Simulation summary

crystal, symmetry, case, theory, remark, result
MnCoPtZn, F-43m, -, r²SCAN, -, density of states N(E) averaged over approximately EF ± 0.4 eV 0.635 states/eV per atom; spin polarisation in the vicinity of the Fermi level -35.54 %; maximum site-projected spin moment 3.651 μB
Sn2Ni, "Fm-3m, #225", -, r²SCAN, doubtful, density of states N(E) averaged over approximately EF ± 0.4 eV 0.334 states/eV per atom
A15 V3Pt, Pm-3n, "Ta substituting for V, 1 in 24", r²SCAN+SOC, -, density of states N(E) averaged over approximately EF ± 0.4 eV 1.128 states/eV per atom
CoAlSi, F-43m, "neutral Al-on-Si antisite, 24-atom cell", vdW-DF3-opt1, -, density of states N(E) averaged over approximately EF ± 0.4 eV 0.630 states/eV per atom
ZrHf3C2N2, "P4mm, #99", -, LDA, doubtful, density of states N(E) averaged over approximately EF ± 0.4 eV 0.186 states/eV per atom
W3P, C2, "S substituting for P, 1 in 8", r²SCAN+SOC, -, density of states N(E) averaged over approximately EF ± 0.4 eV 0.580 states/eV per atom
Zr6CrN7, R-3m, "neutral Cr-on-Zr antisite (site 3 of 3), 42-atom cell", r²SCAN+rVV10, -, density of states N(E) averaged over approximately EF ± 0.4 eV 0.308 states/eV per atom; spin polarisation in the vicinity of the Fermi level 0.04 %; maximum site-projected spin moment 2.498 μB
δ-tungsten mononitride, -, -, vdW-DF2, -, density of states N(E) averaged over approximately EF ± 0.4 eV 0.537 states/eV per atom
MoTa5, "C2/m, #12", -, TASK, -, density of states N(E) averaged over approximately EF ± 0.4 eV 0.985 states/eV per atom
Sc6Sb5Se, "C2/m, #12", "neutral Sb vacancy (site 1 of 3), simulation box of 36 atoms", HSE06, -, density of states N(E) averaged over approximately EF ± 0.4 eV 0.273 states/eV per atom
GaInB2As3Sb, "P1, #1", -, r²SCAN, -, "density of states N(E) averaged over approximately EF ± 0.4 eV 0.094 states/eV per atom; energy of mixing ΔE_mix (reference states: In2B2As3Sb and Ga2B2As3Sb, both in space group Cm) 16.75 meV/atom"
Al3Ni4Hf, "R-3m, #166", "Ga-on-Al substitution (8-fold site), 1/12 substitution", r²SCAN+rVV10+SOC, -, density of states N(E) averaged over approximately EF ± 0.4 eV 0.498 states/eV per atom